Ca2N6SrZr3 (C2/m, #12) by PBEsol => hole effective mass (harmonic mean over directions) 0.401 m_e, VRH shear modulus G 124.8 GPa, Young's modulus (Voigt–Reuss–Hill average) 301.0 GPa, ω_max(Γ) of the simulation cell 600.8 cm-1, ΔH_mix relative to CaZrN2 (R-3m) and SrZrN2 (R-3m) 14.15 meV per atom, VRH Poisson's ratio 0.206
Cu2SiTe3 (Cmc2_1, #36) by PBEsol (remark: doubtful: the gap is so narrow that the bands may be inverted) => hole effective mass (harmonic mean over directions) 0.189 m_e